Calculated properties

K2TlInO4 (P2/m, no. 10)
functional: r2SCAN meta-GGA
heat of formation: -1.49 eV/atom

Li6PN (P-3m1, no. 164), 2/2 superlattice
functional: r2SCAN meta-GGA
heat of formation: -0.56 eV/atom